Computed values

dielectric-dependent PBE0 gives amorphous Al0.7Hf0.3O1N0.43 on 4H-SiC (remark: a learned potential made the glass) a calculated Eg of the dielectric of 5.062 eV.

dielectric-dependent PBE0 predicts that amorphous Ge0.6Si0.4O2 on GaN (remark: a learned potential made the glass) has a calculated Eg of the dielectric of 7.802 eV.

dielectric-dependent PBE0 predicts that amorphous Al2Zn2O5 on GaN (remark: a learned potential made the glass) has a calculated Eg of the dielectric of 5.299 eV.

dielectric-dependent PBE0 predicts that amorphous Tb0.6Si0.4O1.7 on GaN (remark: a learned potential made the glass; 4f levels left out) has a calculated Eg of the dielectric of 6.615 eV.

dielectric-dependent PBE0 gives an Al0.6Zr0.4O1.7/4H-SiC gate stack (remark: a learned potential made the glass) a calculated Eg of the dielectric of 6.637 eV.

dielectric-dependent PBE0 gives an Al2Zr2O7/WSe2 monolayer gate stack (remark: a learned potential made the glass; this method failed its lab check) a calculated Eg of the dielectric of 6.333 eV.

dielectric-dependent PBE0 gives a BaTiO3/GaN gate stack (remark: a learned potential made the glass) a calculated Eg of the dielectric of 5.890 eV.

dielectric-dependent PBE0 gives a Si0.7Nb0.3O1.84N0.2/4H-SiC gate stack (remark: a learned potential made the glass) a calculated Eg of the dielectric of 5.916 eV.